OH-terminated α-cristobalite SiO2(101) with 4.9 single Si-OH groups per nm², band of the umbrella of CH3 bonded to Hf (one mode per cell) at the reacting site after the step O-H* + HfCp2Me2 → O-Hf(C5H5)2Me* + CH4, slab model with a cell area of 1.6 nm² by DFT (PBEsol) (remark: not checked against measurements; the product may have lower forms; rough, from few k-points) => I_IR per cell (in-plane, x + y) 46 km/mol
monoclinic hafnium dioxide in P2_1/c, #14, complex formed by a Ti-on-Hf substitution and a N interstitial defect, charge 0, spin 1/2, about C1 symmetry, nucleus: N with 1 O at 1.32 Å, 1 Ti at 2.04 Å and 2 Hf at 2.24 to 2.45 Å, part of the defect and with the most spin by DD-PBE0 on HSE06 geometries (remark: this charge is never the stable one) => a_iso(¹⁴N) 16.3 MHz, dipolar hyperfine coupling T of ¹⁴N (A∥ = A_iso + 2T) 28.7 MHz, ¹⁴N nuclear quadrupole coupling constant -4.22 MHz, atomic spin population (Voronoi partitioning) 0.553 electrons
gas-phase PH3 activation by RhCl(CO) through oxidative addition to yield RhH(PH2)Cl(CO) by PW6B95-D3(BJ)//ωB97X-D3(BJ) (remark: the same calculation in ωB97M-V missed its lab check on activation energies) => activation enthalpy ΔH‡ at 298 K for the triplet pathway from isolated reactants 1.9 kJ mol⁻¹
a-In-Zn-O (cation ratio In:Zn = 2:1), Zn atom (bonded to 4 O; 3.72 Å from the defect) at an O vacancy with one H 3.7 Å away (charge -1; as H on metal; the missing O was bonded to 1 In and 2 Zn; the metals nearest to the vacant site are Zn at 1.7 Å, In at 1.8 Å, Zn at 1.8 Å, Zn at 3.0 Å and In at 3.4 Å) by LAK on r2SCAN geometries (remark: such values missed their lab check; a learned potential made the glass; it may ionize in a larger cell; metals trap two of the electrons, and in HSE06 such forms are almost never as stable as charge +1) => ⁶⁷Zn quadrupolar coupling constant C_Q 20.5 MHz
reaction 2 AlH3(N(CH3)3)(g) + NiCp(NO)(g) → NiAl(s) + AlCp(g) + 2 N(CH3)3(g) + 1/2 H2(g) + NH3(g) + H2O(g) by CCSD(T) with measured sublimation enthalpies and rev-vdW-DF2's formation energy of the solid => ΔH_298K for the reaction -3.47 eV
a-Ga-Zn-O (cation ratio Ga:Zn = 2:1), O atom (bonded to 3 Ga; to 2 Ga and 1 Zn without the defect; 2.02 Å from the defect) at an O vacancy holding one H (charge +1; as H on metal; the missing O was bonded to 2 Ga and 1 Zn; nearest metals Ga at 1.6 Å, Zn at 1.9 Å, Ga at 2.1 Å, Zn at 3.4 Å and Zn at 3.7 Å) by HSE06 on r2SCAN geometries (remark: such values missed their lab check; a learned potential made the glass) => C_Q (e²qQ/h) of ¹⁷O 5.49 MHz
monoclinic (P21/c) HfO2 with Ga on 9.38% of the cation sites and V on 9.38% of the cation sites, stress-free, one quasi-random Hf26Ga3V3O64 cell by DFT-LDA (remark: not checked against measurements) => smallest of the three pseudocubic lattice parameters 5.016 Å, median of the three pseudocubic lattice parameters 5.044 Å, largest pseudocubic lattice parameter 5.251 Å
transformation of SiF3(N(SiH3)2) into SiF3(OC(O)(CH3)) by aqueous CH3COOH with release of SiH3(NHSiH3), 1 mol dm⁻³ in pure water, undissociated forms, no explicit solvent by DLPNO-CCSD(T)/CBS//B3LYP-D4 plus ωB97M-V/SMD solvation (remark: checked against only a few measurements) => change in Gibbs energy on reaction at 25 °C -0.8 kJ mol⁻¹
BiSbTe3 in P2/m, #10, Au interstitial defect, ordered alloy, Au chemical potential of 0 eV with respect to elemental gold by r2SCAN+rVV10 with HSE06 band edges (remark: an unsure finite-size correction; a lower state may be missing; not checked against measurements) => formation energy at the VBM for charge state +1 0.51 eV, defect formation energy E^f for a mid-gap Fermi level 0.82 eV
dimolybdenum carbide (Mo2C) in Pbcn, #60, ζ-Fe2N type, a < c < b, (010)[100] shear, other stresses relaxed by RPBE (remark: past the first instability in r2SCAN) => true (Cauchy) shear stress when sheared by 17.5% 23.5 GPa, true (Cauchy) shear stress when sheared by 21% 24.6 GPa, true (Cauchy) shear stress when sheared by 24.5% 25.1 GPa, true (Cauchy) shear stress when sheared by 28% 24.1 GPa
anatase-type TiO2 with Ti-site co-doping by 1 Mg and 1 W per 16 formula units, stress-free Pmm2 phase, lowest-energy configuration sampled by r2SCAN+rVV10 (remark: not checked against measurements) => length of the shortest cell axis 3.784 Å, middle lattice parameter 3.788 Å, largest of the lattice constants a, b and c 9.555 Å, volume per formula unit 34.24 Å^3, maximum displacement from an ideal lattice site 0.12 Å
rhombohedral antimony tritelluride, Re-on-Sb substitution by HSE06 hybrid DFT (remark: an unsure finite-size correction; spin-orbit coupling matters here, and is left out; less sure for a partly filled d or f shell; a lower state may be missing; a charge may not be stable; this method missed its lab check) => trap level E_t − E_v (+/0) 0.27 eV, trap depth E_c − E_t (+/0) 0.20 eV